First-principles data

[transition-state theory on optB88-vdW//r²SCAN+rVV10 (no better than guessing on published processes)] bare Si0.5Ge0.5(100), with buckled dimers (p(2×2)) versus amorphous SiO2 with 4.1 OH per nm², initial uptake of PCl3 with no inhibitor, precursor pressure at the surface 10 Pa (remark: r2SCAN+rVV10 missed its lab check on sticking probabilities; first steps on ideal surfaces, not a film's selectivity; one patch of a glass that a learned potential made; the slab has a lower form; this approach missed its lab check on selectivity; uptake on bare SiGe may be too high): log10 of the uptake rate on bare SiGe over that on SiO2 (400 °C) = 8.8, log10 of the uptake rate on bare SiGe over that on SiO2 (500 °C) = 7.9